Simulation summary

Calculations on butanethiol adsorbed on (OH + H)/Si(100)-(2×1) (1 OH and 1 H per dimer, all OH on the same side of the row) (1.18 nm² cell, gas at 10 Pa) with transition-state theory on HSE06-D3(BJ)//r2SCAN+rVV10 (remark: not checked against measurements) yield a log10 θ_mol,eq (fractional, non-reactive) at 250 °C of -7.7.

Calculations on a surface Ti atom (bonded to 5 N, and to O of the adsorbate; 0.1 Å below the adsorbate-free surface's top heavy atom; one of 4 alike) beside intact adsorbed Hf(OMe)4 on clean TiN(100) surface (coverage 0.86 per nm²) with RPBE ΔSCF on r2SCAN+rVV10 geometries (remark: its lab check passed, but had no case like this) yield a binding energy offset of the titanium 2p3/2 photoemission peak from the substrate's own peak of 0.06 eV.

Calculations on an O atom (neighbours Ga at 1.92 Å (which has 4 O), In at 2.11 Å (5 O), In at 2.25 Å (6 O), In at 2.45 Å (5 O)) in amorphous In-Ga-Zn-O (In:Ga:Zn = 2:1:1) (defect-free, quenched sample 3) with LAK ΔSCF on r2SCAN geometries (remark: not checked against measurements; a learned potential made the glass) yield an O 1s binding energy relative to the average for oxygen in the defect-free film of 0.52 eV.

With CCSD(T)//ωB97X-D3(BJ), we obtain for the gas-phase ion-pair formation e⁻ + SiF3 → SiF2⁺ + F⁻ + e⁻ (remark: not checked against measurements) a 0 K thermochemical limit for the reaction of 11.92 eV.

With r2SCAN-D4//ωB97X-D3(BJ), we obtain for the gas-phase reaction Hf(MeCp)2(CH3)2 + cyclo[OSiH2OSiH2OSiH2] → Hf(OSiH2OSiH2OSiH2CH3)(MeCp)2(CH3) (second reactant: a molecular model of a siloxane ring of three Si; surface modeled: silica) (remark: not checked against measurements) an enthalpy barrier at 298 K with respect to the free reactants on the singlet potential energy surface of 76.6 kJ/mol.

With HSE06, we obtain for a native Al interstitial in aluminium nitride (in its lowest form at each charge) (remark: not checked against measurements) a lowest principal elastic dipole moment at charge +3 and EF = Ev (positive sign: defect expands the lattice) of 2.6 eV, an intermediate principal value of the elastic dipole tensor (positive = expansive) for charge state +3, Fermi level at the VBM of 4.7 eV and a P_max(q = +3, EF = E_VBM), largest eigenvalue of the elastic dipole tensor (positive = expansion) of 26.7 eV.

Calculations on the elementary step MoOI₂* → MoOI* + I* on Si-terminated MoSi₂(10-11) (hexagonal phase) with harmonic transition-state theory on optB88-vdW//rev-vdW-DF2 (remark: the same calculation in rev-vdW-DF2 missed its lab check on barriers; the surface itself rearranges; the barrier may be too low, as DFT didn't follow the whole path) yield a log10(k_rev/s⁻¹) at 300 °C, per site at unit coverages of 5.6.

With DD-PBE0, we obtain for an interstitial O2 molecule in amorphous In-Zn oxide (In:Zn = 5:1) (at a site beside a void where it rests at charge 0 as a triplet O2 molecule, with O bonded to In at 2.64 Å, and O bonded to In at 2.47 Å, Fermi level at the conduction band minimum, against O2 gas) (remark: a learned potential made the glass; not checked against measurements, and a related check on crystals missed; without dispersion; one site in one model; includes a lasting rearrangement of the glass) a defect formation energy, q = -2 of -0.08 eV.